Calculated properties

crystal  system  method  remark  result
fluorine substituting for oxygen in amorphous indium zinc oxide with In:Zn = 1:1  charge +1, as a fluoride ion, with F bonded to Zn at 2.01 Å, In at 2.12 Å, Zn at 2.22 Å  r2SCAN meta-GGA  a learned potential made the glass  ω_max of the defect (harmonic, host fixed) 409 cm^-1; q_Bader of that F -0.78 e
fluorine substituting for oxygen in amorphous indium gallium oxide with In:Ga = 3:1  fluorine incorporated as fluoride, bridging gallium (1.85 Å) and indium (2.33 Å), defect charge +1  r2SCAN meta-GGA  a learned potential made the glass  ω_max of the defect (harmonic, host fixed) 474 cm^-1; q_Bader of that F -0.79 e
amorphous indium gallium oxide (In:Ga = 1:1 in atomic ratio) with interstitial fluorine  net charge -1, threefold-coordinated fluoride, F–In distances 2.22, 2.38, 2.44 Å  r2SCAN meta-GGA  a learned potential made the glass; a lower form exists  ω_max of the defect (harmonic, host fixed) 342 cm^-1; q_Bader of that F -0.81 e
O-site Cl dopant in amorphous InGaZnO (In/Ga/Zn = 5/1/3)  charge +1, as a chloride ion, with Cl bonded to In at 2.49 Å, Zn at 2.66 Å, Zn at 2.79 Å, In at 2.79 Å, In at 2.84 Å  r2SCAN meta-GGA  a learned potential made the glass  ω_max of the defect (harmonic, host fixed) 261 cm^-1; q_Bader of that Cl -0.64 e
interstitial O in amorphous In-Ga-Zn oxide (In:Ga:Zn = 3:2:1)  charge -2, as an oxide ion, with O bonded to Ga at 1.82 Å, Ga at 1.90 Å, In at 2.46 Å  r2SCAN meta-GGA  a learned potential made the glass  ω_max of the defect (harmonic, host fixed) 672 cm^-1; q_Bader of that O -1.33 e
N occupying the oxygen site in a-InGaZnO4  charge -1, as a nitride ion, with N bonded to Ga at 1.89 Å, Zn at 1.90 Å, Ga at 1.91 Å, In at 2.20 Å  r2SCAN meta-GGA  a learned potential made the glass  ω_max of the defect (harmonic, host fixed) 752 cm^-1; q_Bader of that N -1.61 e
chlorine substituting for oxygen in amorphous gallium zinc oxide with Ga:Zn = 1:1  charge +1, as a chloride ion, with Cl bonded to Zn at 2.27 Å, Zn at 2.80 Å  r2SCAN meta-GGA  a learned potential made the glass  ω_max of the defect (harmonic, host fixed) 267 cm^-1; q_Bader of that Cl -0.68 e